DFT results

According to DFT-LDA, Mg2Co2Ge (space group P4/mbm, No. 127) has a density of states within about 0.2 eV of the Fermi level of 0.765 states/eV per atom and a largest spin moment on one atom of 0.000 μB.
At the DFT (PBEsol) level, beta-Y2NCl3 (+1.2% uniaxial strain along [010]) shows a calculated smallest direct gap of 2.611 eV.